Computed values

C49 titanium disilicide (under biaxial strain of +0.5% in the (010) plane) was studied in PBE, where its density of states within about 0.2 eV of the Fermi level equals 0.275 states/eV per atom, its energy relative to the unstrained cell equals 0.701 meV/atom and its mean in-plane stress, positive in tension equals 1.681 GPa.